Calculated properties

| Compound | Space group | System | Functional | Remark | Result |
|---|---|---|---|---|---|
| Si₀.₅Ge₀.₅(100) with OH bonded to each dimer's Si and H bonded to its Ge, alternating from side to side along the dimer row | - | band of the O-H stretch of OH bonded to Si (3 modes per cell) at the reacting site before the step O-H* + SiMe3(NMe2) → O-SiMe3* + HNMe2, 1.2 nm² cell | rev-vdW-DF2 | one random arrangement of the alloy | avg. bond length (stretching bonds) 0.973 angstrom |
| ferroelectric orthorhombic hafnium oxide | - | titanium incorporated on the hafnium sublattice paired with a vacant oxygen site (TiHf–VO), charge -1, spin 1/2, on the O site with 4 Hf at a mean 2.18 Å, about C1 symmetry, nucleus: O with 2 Hf at 2.00 to 2.07 Å and 1 Ti at 2.13 Å, 2.13 Å from the atom with the most spin | HSE06 | the electron may be partly the host's own | ¹⁷O A_iso 0.60 MHz; A_dip(¹⁷O) (A∥ = A_iso + 2A_dip) -2.45 MHz; e²qQ/h for ¹⁷O 1.81 MHz; asymmetry parameter η 0.57; net spin within the atom's Voronoi cell 0.023 electrons; PAW-sphere p spin population of the atom 0.005 electrons |
| SiH₃CH₃/Si-terminated Mo₃Si(110) with an Cl precoverage of 8.9 nm⁻² | - | 1.35 nm² cell | optB88-vdW//rev-vdW-DF2 | the same calculation in rev-vdW-DF2 missed its lab check on clean surfaces; it binds differently on the clean surface | adsorption energy relative to that on the clean surface (positive = destabilized) 1.04 eV |
| hydroxylated α-cristobalite SiO₂(101) (single silanols, 4.9 OH/nm²) | - | band of the bend of OH bonded to Si (mixed with the Si-O stretch of OH bonded to Si; the 2nd highest in wavenumber of 3 such; one mode per cell) at the reacting site before the step Zr-O-H* + HfCl4 → Zr-O-HfCl3* + HCl (earlier: ZrCl4 binds at O-H and loses Cl as HCl, then H2O replaces the grafted group's Cl with OH, releasing HCl (three times)), 1.6 nm² cell | rev-vdW-DF2 | such values missed their lab check in r2SCAN+rVV10 | harmonic frequency ω 978 cm^-1 |
| gaseous Ti(CH2tBu)Cl3 | - | name: trichloro(neopentyl)titanium | G0W0@ωB97X-D3(BJ)//ωB97X-D3(BJ) | not checked against measurements | vertical ionization energy from occupied level 7 (counted from the HOMO, degenerate levels as one) 13.1 eV; vertical ionization energy from occupied level 8 (counted from the HOMO, degenerate levels as one) 13.4 eV; vertical ionization energy from occupied level 9 (counted from the HOMO, degenerate levels as one) 13.4 eV; vertical ionization energy from occupied level 10 (counted from the HOMO, degenerate levels as one) 14.2 eV; vertical ionization energy from occupied level 11 (counted from the HOMO, degenerate levels as one) 14.6 eV; vertical ionization energy from occupied level 12 (counted from the HOMO, degenerate levels as one) 15.4 eV |
| pristine Cu(111) after an uptake of 4.6 O atoms nm⁻² | - | recoil ejection of Cu from the surface, kick along the outward normal to the Cu atom, which has 9 Cu-Cu and 1 Cu-O bonds to the surface and lies 1.10 Å below the highest atom, 0.66 nm² cell at 0 K, one trajectory after a recoil of 6.947 eV | r2SCAN molecular dynamics | - | local magnetic moment in the atomic spheres of the Cu at 13.01 fs 0.00 μ_B; local magnetic moment in the atomic spheres of the Cu at 23.59 fs 0.00 μ_B; local magnetic moment in the atomic spheres of the Cu at 36.99 fs 0.00 μ_B; local magnetic moment in the atomic spheres of the Cu at 49.1 fs 0.00 μ_B; local magnetic moment in the atomic spheres of the Cu at 65.36 fs 0.00 μ_B; local magnetic moment in the atomic spheres of the Cu at 83.3 fs 0.00 μ_B |
| parallel bilayer of boron phosphide sliding from Ab Bc to Ab Ca stacking | - | sites lettered from the bottom, anions in capitals | LDA | not checked against measurements | 2D elastic stiffness constant C11 of the monolayer 151.4 N/m; 2D elastic stiffness constant C12 of the monolayer 43.9 N/m |
| amorphous In-Ga-Zn-O (In:Ga:Zn = 2:1:3) | - | O atom (neighbours Ga at 1.90 Å (which has 4 O), Zn at 2.00 Å (4 O), Zn at 2.08 Å (4 O), In at 2.45 Å (6 O), Zn at 2.50 Å (5 O)), defect-free, quenched sample 4 | HSE06 ΔSCF on r2SCAN geometries | not checked against measurements; a learned potential made the glass | O 1s core-level binding energy shift relative to the O average in the defect-free film 0.48 eV |
| rutile (titanium dioxide) | - | cobalt incorporated on the titanium sublattice (CoTi), charge +1, spin 1, about C1 symmetry, nucleus: O with 3 Ti at 1.90 to 2.02 Å, 2.83 Å from the atom with the most spin | DD-PBE0 on HSE06 geometries | this charge is never the stable one | ¹⁷O A_iso -1.23 MHz; A_dip(¹⁷O) (A∥ = A_iso + 2A_dip) -1.62 MHz; net spin within the atom's Voronoi cell 0.017 electrons |
| uncharged 180° domain wall in an SnS-type monolayer of SnGeS₂ (Ge and S above, Sn and S below) | - | started on a row with an upper metal, two walls per 6 cells | LDA | not checked against measurements; the wall may be at a saddle, and functionals differ widely | domain wall energy (negative if stripe domains are favored) 41.16 meV/Å; maximum polar displacement between domain walls normalized to the single-domain value 0.95 |
| GaF₃(011̄2) surface at a six-coordinate site | - | reaction Ga(Me2amd)3* → Ga vacancy + Ga(Me2amd)3(g) (Me2amd = N,N'-dimethylacetamidinate) at a top Ga atom (originally bonded to 6 F), 2.01 nm² cell | rev-vdW-DF2//r2SCAN+rVV10 | not checked against measurements; a state may be metastable | E_des(etch product) 3.72 eV |
| reaction CoH(PF₃)₄* + H* → Co(PF₃)₄* + H₂* on the Co/Si-terminated CoSi₂(110) surface | - | - | RPBE//rev-vdW-DF2 | the top lies below the separated reactants or products | Ea relative to separately adsorbed reactants 0.83 eV |
| GaAs(110), with one OH on each top Ga and one H on each top As | - | recoil ejection of Ga(OH) from the surface, kick along the outward normal to the group Ga(OH) as a whole, which has 3 Ga-As bonds to the surface and whose Ga lies 1.94 Å below the highest atom, 1.35 nm² cell at 0 K | r2SCAN molecular dynamics | not checked against measurements; may be off, as the trajectory didn't conserve energy well | estimated residual outward kinetic energy of Ga(OH) after escape, for a recoil energy of 6.641 eV 0.13 eV |
| β-gallium oxide | No. 12 | silver incorporated on the gallium sublattice (AgGa), charge +1, spin 1/2, on the Ga site with 6 O at a mean 2.00 Å, about C1 symmetry, nucleus: O with 3 Ga at 1.92 to 2.13 Å and 1 Ag at 2.04 Å, 2.7 Å from the atom with the most spin | HSE06 | - | ¹⁷O principal hyperfine coupling constant (smallest in magnitude) -6.44 MHz; ¹⁷O A-tensor eigenvalue of intermediate magnitude -6.64 MHz; oxygen-17 hyperfine interaction tensor eigenvalue farthest from zero -28.5 MHz; core spin-polarisation contribution to A_iso(¹⁷O) 5.75 MHz |
| Ti₂AlC | No. 194 | interstitial nitrogen (Nᵢ) diffusion, in the fastest direction, within the (001) plane | RPBE + harmonic transition-state theory on rescaled r2SCAN geometries and vibrations | not checked against measurements; most of the impurity would be trapped at vacancies, so a measured diffusivity would be lower; reaching this path from the most stable site may cost more | base-10 logarithm of the diffusivity D (m²/s) at 100 °C -22.2; base-10 logarithm of the diffusivity D (m²/s) at 400 °C -14.8; base-10 logarithm of the diffusivity D (m²/s) at 800 °C -11.3; Arrhenius activation energy Ea of diffusion at 400 °C 1.23 eV; common logarithm of the diffusion frequency factor D₀ in m²/s at 400 °C -5.5 |
| otherwise clean Si(001)-2×1, strained by +3.0% in its plane | - | reaction SiH2* → SiH* + H* (decomposition of an adsorbed fragment; the group's H moves to a surface Si atom that is bonded to its site) bridging neighbouring atoms of two dimers in one row (Si and Si), 2.51 nm² cell | rev-vdW-DF2//r2SCAN+rVV10 | r2SCAN+rVV10 missed its lab check on barriers; a bare dimer is flat rather than buckled in some state; a state with two lone dangling bonds may have a lower, spin-polarized form; its electronic state is in doubt; on this stretched face a flat dimer may be lower; the reference surface isn't in its lowest form | reaction barrier, largest energy increase from a minimum to a saddle 0.74 eV |
| c-indium oxide | - | arsenic incorporated on the oxygen sublattice (AsO), net spin 1 μB at charge +2 and 0 μB at charge +1 | r2SCAN | it has rearranged away from the named sites; one charge is never the lowest (negative U); the host also self-traps holes; such barriers missed their lab check, and real ones can be far lower | classical hole trapping barrier from configuration-coordinate potential energy curves, defect charge +1 before capture 0.02 eV; Marcus barrier height for hole trapping at the defect with charge +1 0.01 eV |
| bond scission in adsorbed CH₃CHC yielding CH₂CHC* + H* on the Si/Ti-terminated (131) plane of the C54 polymorph of TiSi₂ (Miller indices for a < b < c) | - | - | RPBE//rev-vdW-DF2 | not checked against measurements | energy change of the surface reaction, each species adsorbed on its own 0.28 eV |
| h-boron nitride | No. 194 | beryllium incorporated on the boron sublattice paired with nitrogen on the boron site (BeB–NB), at the measured lattice, charge -1 | r2SCAN | such values missed their lab check, which had only other elements | initial-state B 1s BE shift vs. pristine bulk (one atom, 2.1 Å from defect center) -1.24 eV; initial-state B 1s BE shift vs. pristine bulk (one atom, 2.2 Å from defect center) -1.20 eV; initial-state B 1s BE shift vs. the perfect crystal (avg. of 2 atoms, 3.3 Å from defect center) -0.66 eV; initial-state B 1s BE shift vs. the perfect crystal (avg. of 2 atoms, 3.4 Å from defect center) -1.38 eV; initial-state B 1s BE shift vs. pristine bulk (one atom, 3.7 Å from defect center) -0.64 eV; initial-state B 1s BE shift vs. pristine bulk (one atom, 3.8 Å from defect center) -1.34 eV |
| Ge at the Σ5 (001) twist grain boundary in fcc Rh | - | one solute atom per 0.72 nm² | r2SCAN | not checked against measurements | surface segregation energy from a substitutional site in bulk Rh, solute at its most stable site on either fracture surface (negative if bound) -1.22 eV |
| amorphous ternary oxide containing gallium and zinc in a mole ratio of 5 to 1 | - | Zn atom (bonded to 4 O; 2.76 Å from the defect) at two interstitial H from a split H2 (charge 0; as one H on metal and a hydroxyl; the metals nearest to either H are Ga at 1.6 Å, Ga at 2.4 Å, Ga at 2.5 Å, Zn at 2.8 Å and Ga at 3.0 Å) | LAK on r2SCAN geometries | such values missed their lab check; a learned potential made the glass; the sign means little, as η is near 1 | electric quadrupole interaction constant C_Q(⁶⁷Zn) -12.8 MHz |
| 4H-silicon carbide | - | chlorine incorporated on the carbon sublattice paired with vanadium incorporated on the silicon sublattice, 4H polytype, charge +3, spin 1/2, on the quasi-cubic site of C and the quasi-cubic site of Si, about Cs symmetry, nucleus: Si with 4 C at 1.87 to 1.90 Å, 3.21 Å from the atom with the most spin, mean of 2 alike | HSE06 | the isotropic part lacks core polarization | isotropic part of the ²⁹Si hyperfine tensor -8.53 MHz; anisotropic ²⁹Si hyperfine constant b (A∥ = a + 2b) -0.64 MHz |
| tetragonal strontium titanate | - | ruthenium incorporated on the titanium sublattice (RuTi), net spin 2 μB at charge +2 and 3 μB at charge +1 | DD-r2SCAN | a lower electronic state was found; depends on the cell's size; may include a distortion of the host itself; such values missed their lab check | emission FWHM at 0 K for electron capture in charge state +2 0.53 eV |
| F-decorated O vacancy near the Al₂O₃ interface on the As-terminated In₀.₅Ga₀.₅As(001) surface | - | 1.8 Å into the amorphous Al2O3 from interface 1, the upper As-terminated (001) face of In0.5Ga0.5As against Al2O3 | HISS | one site in one model; shallow levels aren't counted | thermodynamically stable charge state for EF at the In₀.₅Ga₀.₅As valence band maximum 1 e; charge state with the lowest formation energy for EF at the CBM of In₀.₅Ga₀.₅As -1 e |
| wurtzite gallium nitride | - | oxygen incorporated on the nitrogen sublattice paired with sulfur incorporated on the nitrogen sublattice (ON–SN), net spin 1 μB at charge +1 and 0 μB at charge 0 | HSE06 | one charge is never the lowest (negative U); the pair isn't bound at some charges; such energies were too low in their lab check | vertical photoionisation energy for electron release from charge state 0 1.59 eV; Eem^vert (h⁺ capture, initial q = 0) 1.62 eV |
| the gas-phase ligand exchange SiHBr3 + BH3 → SiH2Br2 + BH2Br | - | - | CCSD(T)//ωB97X-D3(BJ) | not checked against measurements; its basis overbinds saddles with such heavy atoms, so the barrier is probably too low | H(TS) − H(separated reactants) at 298 K on the singlet (S = 0) surface 54.7 kJ mol⁻¹ |
| ruthenium (0001) bearing a complete H adlayer in the fcc positions | - | C atom (in C12H31MoN4, which has no bond to the surface; bonded to 3 H and C; one of 6 alike) of reacted Mo(NtBu)2(NMe2)2 (turned into C12H31MoN4 (with H from the slab, with no bond to the surface)), coverage 0.63 per nm² | r2SCAN ΔSCF on r2SCAN+rVV10 geometries | not checked against measurements; other products may be lower; the hole is probably overscreened in this small cell; a charge-transfer final state, so the main line may lie higher | core-level C 1s binding-energy shift (relative to C bonded to 3 H and C in gaseous Mo(NtBu)2(NMe2)2, after adding the adsorbate-free surface's work function) 1.04 eV; final-state (screening) part of the C 1s shift (relative to C bonded to 3 H and C in gaseous Mo(NtBu)2(NMe2)2, after adding the adsorbate-free surface's work function) -0.85 eV |
| amorphous ternary oxide containing indium and zinc in a mole ratio of 5 to 1 | - | O atom (bonded to 3 In and 1 Zn; 3.15 Å from the defect) at an O vacancy with one H 2.1 Å away (charge -1; as H on metal; the missing O was bonded to 3 In; the metals nearest to the vacant site are In at 1.7 Å, In at 1.8 Å, In at 2.2 Å, In at 3.6 Å and In at 3.9 Å) | LAK on r2SCAN geometries | such values missed their lab check; a learned potential made the glass; the structure isn't a minimum in HSE06; metals trap two of the electrons, and in HSE06 such forms are almost never as stable as charge +1 | ¹⁷O quadrupole coupling C_Q (eQV_zz/h) -0.71 MHz |
| palladium monosilicide (PdSi) | No. 62 | MnP-type structure, axes b < a < c, in shear on (001) along [010], other stresses relaxed | r2SCAN | the structure may change to another form before the highest stress; past the first instability in r2SCAN | normal strain εn across the shear plane at γ = 31.5% 14.0 % |
| gas-phase abstraction Sc(Me-amd)Cp2 + CH3 → Sc(CH3NC(CH2)NCH3)Cp2 + CH4 | - | Me-amd: N,N'-dimethylacetamidinate | ωB97X-D3(BJ) | - | Hirshfeld partial charge on the Sc atom of the first product 0.42 e; r_C–H (new bond in product 2) 1.10 angstrom; Mayer bond index for the C-H bond formed in the second product 1.00; Hirshfeld partial charge q(C) in the second product -0.17 e |
| zirconium disilicide (ZrSi₂) | No. 63 | cobalt incorporated on the silicon sublattice (CoSi), the lowest of the inequivalent sites | RPBE on r2SCAN geometries | - | Co magnetic moment 0.59 μ_B |
| Sn on the Ni site at the (011) twin boundary in MnP-type NiSi | - | most stable site, one solute atom per 0.66 nm² | r2SCAN | - | closest Sn-Ni separation at the solute atom 2.60 angstrom; closest Sn-Si separation at the solute atom 2.60 angstrom; Bader partial charge of the Sn impurity atom 0.41 e; Voronoi volume of the Sn solute 15.0 Å3 |